{"formula": "YNi2Si2", "sg": "I4/mmm", "xc": "r²SCAN", "r2SCAN square-wire resistivity ρ (w = 8 nm, T = 300 K) [uOhm cm]": 19.4}